Q: What does r2SCAN give for Ca2Ir2ZnAl (Ibam)?
A: The Ca 3d PDOS at EF (states/eV/Ca atom) is 0.21, the Ir 5d PDOS at EF (states/eV/Ir atom) is 0.18, the Zn 3d PDOS at EF (states/eV/Zn atom) is 0.008 and the Al 3p PDOS at EF (states/eV/Al atom) is 0.19.

Q: What does r2SCAN give for palladium tin arsenide (PdSnAs) (F-43m, #216)?
A: The Pd 4d PDOS at EF (states/eV/Pd atom) is 0.29, the Sn 5s PDOS at EF (states/eV/Sn atom) is 0.18, the Sn 5p PDOS at EF (states/eV/Sn atom) is 0.45, the As 4s PDOS at EF (states/eV/As atom) is 0.12 and the As 4p PDOS at EF (states/eV/As atom) is 0.64.

Task: estimate the r2SCAN result for the Mg-Au-Al compound MgAu8Al2 (P-1, #2).
Answer: Au 5d PDOS at EF (states/eV/Au atom) 0.057 and Al 3p PDOS at EF (states/eV/Al atom) 0.30

Q: What does r2SCAN give for the Y-Ag-In compound YAgIn6 (Cmmm, #65)?
A: The Y 4d PDOS at EF (states/eV/Y atom) is 0.85, the Ag 4d PDOS at EF (states/eV/Ag atom) is 0.052, the In 5s PDOS at EF (states/eV/In atom) is 0.11 and the In 5p PDOS at EF (states/eV/In atom) is 0.36.

Q: What does r2SCAN give for the V-W-Mo compound VWMo6 (P4/mmm, #123)?
A: The V 3d PDOS at EF (states/eV/V atom) is 0.57, the W 5d PDOS at EF (states/eV/W atom) is 0.31 and the Mo 4d PDOS at EF (states/eV/Mo atom) is 0.38.

Q: What does r2SCAN give for SrCaZn2Sn2 (P-3m1)?
A: The Sr 4d PDOS at EF (states/eV/Sr atom) is 0.11, the Ca 3d PDOS at EF (states/eV/Ca atom) is 0.19, the Zn 3d PDOS at EF (states/eV/Zn atom) is 0.002, the Sn 5s PDOS at EF (states/eV/Sn atom) is 0.003 and the Sn 5p PDOS at EF (states/eV/Sn atom) is 0.059.

Q: What does r2SCAN give for YScAs (I4/mmm)?
A: The Y 4d PDOS at EF (states/eV/Y atom) is 1.20, the Sc 3d PDOS at EF (states/eV/Sc atom) is 1.12, the As 4s PDOS at EF (states/eV/As atom) is 0.009 and the As 4p PDOS at EF (states/eV/As atom) is 0.063.

Task: estimate the r2SCAN result for nickel sulfide (Ni3S4) (Fd-3m, #227).
Answer: Ni 3d PDOS at EF (states/eV/Ni atom) 0.45 and S 3p PDOS at EF (states/eV/S atom) 0.33

Task: estimate the r2SCAN result for barium lanthanum copper silicide (BaLaCuSi3) (Fmmm, #69).
Answer: Ba 5d PDOS at EF (states/eV/Ba atom) 0.89, La 5d PDOS at EF (states/eV/La atom) 0.93, La 4f PDOS at EF (states/eV/La atom) 0.093, Cu 3d PDOS at EF (states/eV/Cu atom) 0.084 and Si 3p PDOS at EF (states/eV/Si atom) 0.24

Task: estimate the r2SCAN result for the Pd-Cu-Ag-Au compound Pd4CuAgAu2 (P4/mmm, #123).
Answer: Pd 4d PDOS at EF (states/eV/Pd atom) 0.59, Cu 3d PDOS at EF (states/eV/Cu atom) 0.16, Ag 4d PDOS at EF (states/eV/Ag atom) 0.074 and Au 5d PDOS at EF (states/eV/Au atom) 0.17

Task: estimate the r2SCAN result for the La-Cu compound La5Cu3 (P4/mmm, #123).
Answer: La 5d PDOS at EF (states/eV/La atom) 1.05, La 4f PDOS at EF (states/eV/La atom) 0.12 and Cu 3d PDOS at EF (states/eV/Cu atom) 0.13

Task: estimate the r2SCAN result for the Y-Hf-Zn compound YHf2Zn6 (P6/mmm, #191).
Answer: Y 4d PDOS at EF (states/eV/Y atom) 0.86, Hf 5d PDOS at EF (states/eV/Hf atom) 1.01 and Zn 3d PDOS at EF (states/eV/Zn atom) 0.015

Q: What does r2SCAN give for the Ta-Ir-Zn compound TaIrZn (P-62m, #189)?
A: The Ta 5d PDOS at EF (states/eV/Ta atom) is 1.17, the Ir 5d PDOS at EF (states/eV/Ir atom) is 0.43 and the Zn 3d PDOS at EF (states/eV/Zn atom) is 0.021.

Task: estimate the r2SCAN result for lanthanum iron rhodium arsenide (La2FeRh3As4) (P-4m2, #115).
Answer: La 5d PDOS at EF (states/eV/La atom) 0.39, La 4f PDOS at EF (states/eV/La atom) 0.066, Fe 3d PDOS at EF (states/eV/Fe atom) 0.88, Rh 4d PDOS at EF (states/eV/Rh atom) 0.40, As 4s PDOS at EF (states/eV/As atom) 0.034 and As 4p PDOS at EF (states/eV/As atom) 0.20

Q: What does r2SCAN give for the Ba-Ag-Ga compound BaAg5Ga2 (Immm, #71)?
A: The Ba 5d PDOS at EF (states/eV/Ba atom) is 0.65, the Ag 4d PDOS at EF (states/eV/Ag atom) is 0.062, the Ga 4s PDOS at EF (states/eV/Ga atom) is 0.069 and the Ga 4p PDOS at EF (states/eV/Ga atom) is 0.79.

Q: What does r2SCAN give for Pd5Ag2Au2 (P-1)?
A: The Pd 4d PDOS at EF (states/eV/Pd atom) is 0.98, the Ag 4d PDOS at EF (states/eV/Ag atom) is 0.080 and the Au 5d PDOS at EF (states/eV/Au atom) is 0.19.

Q: What does r2SCAN give for ZrTi2NiPd3As4 (Pm)?
A: The Zr 4d PDOS at EF (states/eV/Zr atom) is 0.19, the Ti 3d PDOS at EF (states/eV/Ti atom) is 0.31, the Ni 3d PDOS at EF (states/eV/Ni atom) is 0.13, the Pd 4d PDOS at EF (states/eV/Pd atom) is 0.073, the As 4s PDOS at EF (states/eV/As atom) is 0.003 and the As 4p PDOS at EF (states/eV/As atom) is 0.068.

Q: What does r²SCAN+rVV10 give for cesium rubidium gold oxide (CsRb2AuO) (P4/mmm, #123)?
A: The Au 5d PDOS at EF (states/eV/Au atom) is 0.00 and the O 2p PDOS at EF (states/eV/O atom) is 0.60.

Q: What does r²SCAN+rVV10 give for barium silver uranium sulfide (BaAg2U2S7) (I4/mmm, #139)?
A: The Ag 4d PDOS at EF (states/eV/Ag atom) is 0.054, the Ba 5d PDOS at EF (states/eV/Ba atom) is 0.009, the U 6d PDOS at EF (states/eV/U atom) is 0.022, the U 5f PDOS at EF (states/eV/U atom) is 0.57 and the S 3p PDOS at EF (states/eV/S atom) is 0.044.

Task: estimate the r2SCAN result for YAl (Pbcm).
Answer: Y 4d PDOS at EF (states/eV/Y atom) 0.83 and Al 3p PDOS at EF (states/eV/Al atom) 0.21

Q: What does r2SCAN give for Y3Au2Si3 (Cmcm)?
A: The Y 4d PDOS at EF (states/eV/Y atom) is 0.62, the Au 5d PDOS at EF (states/eV/Au atom) is 0.083 and the Si 3p PDOS at EF (states/eV/Si atom) is 0.21.

Task: estimate the r2SCAN result for yttrium rhodium boride (Y2Rh6B) (Fm-3m, #225).
Answer: Y 4d PDOS at EF (states/eV/Y atom) 0.30, Rh 4d PDOS at EF (states/eV/Rh atom) 0.71 and B 2p PDOS at EF (states/eV/B atom) 0.22

Task: estimate the r2SCAN result for Zr2Ru5AlSi2 (P4/mbm).
Answer: Zr 4d PDOS at EF (states/eV/Zr atom) 0.30, Ru 4d PDOS at EF (states/eV/Ru atom) 0.36, Al 3p PDOS at EF (states/eV/Al atom) 0.096 and Si 3p PDOS at EF (states/eV/Si atom) 0.095

Task: estimate the r2SCAN result for the Y-Fe-Ag compound Y5Fe2Ag (I4/mcm, #140).
Answer: Y 4d PDOS at EF (states/eV/Y atom) 0.77, Fe 3d PDOS at EF (states/eV/Fe atom) 0.44 and Ag 4d PDOS at EF (states/eV/Ag atom) 0.038

Task: estimate the r2SCAN result for Y2Mn4Co3C3 (C2/c).
Answer: Y 4d PDOS at EF (states/eV/Y atom) 0.20, Mn 3d PDOS at EF (states/eV/Mn atom) 0.35, Co 3d PDOS at EF (states/eV/Co atom) 0.72 and C 2p PDOS at EF (states/eV/C atom) 0.098

Q: What does r2SCAN give for the Ca-Mg-Al compound CaMg3Al8 (P3m1, #156)?
A: The Ca 3d PDOS at EF (states/eV/Ca atom) is 0.39 and the Al 3p PDOS at EF (states/eV/Al atom) is 0.31.

Q: What does r²SCAN+rVV10 give for silver indium aluminum selenide (AgInAlSe4) (I-4, #82)?
A: The Ag 4d PDOS at EF (states/eV/Ag atom) is 0.80, the In 5s PDOS at EF (states/eV/In atom) is 0.010, the In 5p PDOS at EF (states/eV/In atom) is 0.10, the Al 3p PDOS at EF (states/eV/Al atom) is 0.045 and the Se 4p PDOS at EF (states/eV/Se atom) is 1.27.

Task: estimate the r2SCAN result for the Ti-Nb-Au compound Ti3Nb3Au (P-1, #2).
Answer: Ti 3d PDOS at EF (states/eV/Ti atom) 1.17, Nb 4d PDOS at EF (states/eV/Nb atom) 0.87 and Au 5d PDOS at EF (states/eV/Au atom) 0.13

Task: estimate the r2SCAN result for the Ba-Pt-Ga-Sn compound BaPt2GaSn (P4/nmm, #129).
Answer: Ba 5d PDOS at EF (states/eV/Ba atom) 0.65, Pt 5d PDOS at EF (states/eV/Pt atom) 0.34, Ga 4s PDOS at EF (states/eV/Ga atom) 0.042, Ga 4p PDOS at EF (states/eV/Ga atom) 0.92, Sn 5s PDOS at EF (states/eV/Sn atom) 0.075 and Sn 5p PDOS at EF (states/eV/Sn atom) 0.58

Q: What does r²SCAN+rVV10 give for strontium silver gold arsenide (Sr2AgAuAs2) (P-6m2, #187)?
A: The Sr 4d PDOS at EF (states/eV/Sr atom) is 0.006, the Ag 4d PDOS at EF (states/eV/Ag atom) is 0.006, the Au 5d PDOS at EF (states/eV/Au atom) is 0.013, the As 4s PDOS at EF (states/eV/As atom) is 0.001 and the As 4p PDOS at EF (states/eV/As atom) is 0.034.

Task: estimate the r2SCAN result for the Cu-In compound CuIn (Cmcm, #63).
Answer: Cu 3d PDOS at EF (states/eV/Cu atom) 0.079, In 5s PDOS at EF (states/eV/In atom) 0.11 and In 5p PDOS at EF (states/eV/In atom) 0.34

Task: estimate the r2SCAN result for the Mg-Ru-Pt compound Mg2RuPt9 (P4/mmm, #123).
Answer: Ru 4d PDOS at EF (states/eV/Ru atom) 1.03 and Pt 5d PDOS at EF (states/eV/Pt atom) 0.75